Fe$_3$Si$_4$ (001) in C2/m, 8.9 Å thick film by DFT-PBEsol -> computed VBM–CBM gap 0.00 eV
ZnLaSi in Cmcm by rev-vdW-DF2 -> computed VBM–CBM gap 0.00 eV
Li$_2$KAs (010) in Pmmn, 9.9 Å thick film by DFT-PBEsol -> surface formation energy 0.43 J m-2
Zn$_2$HgCd$_4$S$_7$ in Cm, Sb substituting for S (SbS) (site 3 of 7), sublattice concentration 1/21 by DFT (r2SCAN) -> ΔE$_{sub}$ 2.79 eV
MnMg$_{11}$B$_4$N$_{12}$ in I4/mmm, intermediate pair configuration by revPBE0 -> computed largest gap near E$_F$ 2.125 eV, computed E$_{LUMO}$ − E$_{HOMO}$ 2.125 eV, M$_{tot}$ per cell 10 μB, maximum site-projected spin moment 4.112 μB
SnGeS$_2$Se$_2$ in P3m1, neutral Se antisite on the S site (SeS) (next to 3 Ge), 24-atom supercell, referenced to the pure elements by DFT (r2SCAN) (remark: doubtful: it includes the strain energy of another functional's geometry) -> formation enthalpy 0.05 eV
BaMnPF in P4/nmm, neutral F vacancy, 32-atom cell by DFT-PBEsol (remark: doubtful: the average over energy may be far from the value at the Fermi level itself, and can even change the other way) -> near-E$_F$ spin polarization -53.60 %
ReRh$_3$As$_4$ in Pm by DFT (r2SCAN) -> computed VBM–CBM gap 0.00 eV
Zn$_3$Ni$_8$Zr in P3m1, neutral missing Zn atom (VZn) (next to 12 Ni and 4 Zn), 36-atom supercell, referenced to the pure elements by SevenNet-0 (machine-learned potential) -> formation enthalpy 1.83 eV
PtRh$_3$ (0001) in P6$_3$/mmc, 6.6 Å thick film by TASK -> DOS near E$_F$ (about ±0.2 eV) 1.687 states/eV per atom
Mo$_9$WGe$_4$Si$_2$ in P1, Sn substituting for Si (SnSi) (next to 10 Mo), sublattice concentration 1/4 by DFT (r2SCAN) -> ΔE$_{sub}$ 1.88 eV
AlCo$_4$Fe$_3$ in P4/mmm, Zn substituting for Co (ZnCo), sublattice concentration 1/16 by DFT (r2SCAN) -> DOS near E$_F$ (about ±0.4 eV) 0.281 states/eV per atom, near-E$_F$ spin polarization 0.34 %, M$_{tot}$ per cell 58.41 μB, maximum site-projected spin moment 3.015 μB
IrZnLa$_2$O$_6$ in P2$_1$/c by r²SCAN+D3(BJ) -> cell volume per atom 12.5 Å³/atom
Sn$_3$TaTe$_4$S$_2$Se$_2$ in Pm by rev-vdW-DF2 -> DOS near E$_F$ (about ±0.4 eV) 0.370 states/eV per atom, enthalpy of mixing ΔH$_{mix}$ from the Pm end members TaSn$_3$S$_6$Se$_2$ and TaSn$_3$Te$_6$Se$_2$ 6.470 meV per atom
strontium zinc oxide (SrZnO$_2$) in P3$_1$21, P substituting for O (PO), sublattice concentration 1/18 by r²SCAN+D3(BJ)-ATM -> ΔE$_{sub}$ 4.91 eV
InAuNiRh in F$\bar{4}$3m by DFT (r2SCAN) -> DOS near E$_F$ (about ±0.4 eV) 0.599 states/eV per atom
V$_4$MgO$_{10}$ in Amm2, Cr substituting for vanadium ($\mathrm{Cr_{V}}$) (8-fold site), 12.5% Cr doping by DFT (r2SCAN) (remark: doubtful: the average over energy may be far from the value at the Fermi level itself, and can even change the other way) -> DOS near E$_F$ (about ±0.4 eV) 0.167 states/eV per atom
Sr2Ir2CuSi3 in Amm2, neutral Si-on-Cu antisite, 32-atom cell by DFT (r2SCAN) -> DOS near E$_F$ (about ±0.4 eV) 0.348 states/eV per atom
SnCu$_8$ (001) in I4/mmm, 7.4 Å thick film by EV93 (remark: doubtful: the k-mesh, or the interpolation on it, may be too coarse) -> DOS near E$_F$ (about ±0.2 eV) 0.232 states/eV per atom
wolframite-type zinc tungstate by B1WC -> computed largest gap near E$_F$ 4.261 eV, computed E$_{LUMO}$ − E$_{HOMO}$ 4.261 eV
Zn$_2$SrBaO$_4$ in Amm2 by hybrid DFT (HSE06) (remark: doubtful: the cell and its end members may not have kept one structure) -> enthalpy of mixing ΔH$_{mix}$ from the Cmcm end members BaZnO$_2$ and SrZnO$_2$ 9.736 meV per atom
Cd$_2$NaKSb$_2$ in P$\bar{3}$m1, Ba substituting for K (BaK), sublattice concentration 1/4 by DFT (r2SCAN) -> ΔE$_{sub}$ -0.91 eV
IrYCa (110) in F$\bar{4}$3m, 7.1 Å thick film by DFT (r2SCAN) -> mean distance to the closest neighbouring atom 2.804 Å, film thickness (nucleus to nucleus) 5.206 Å, separation of the closest pair of atoms 2.703 Å
cubic double perovskite strontium aluminum tantalate, Ba substituting for Sr (BaSr), sublattice concentration 1/8 by r²SCAN+rVV10 -> ΔE$_{sub}$ 0.39 eV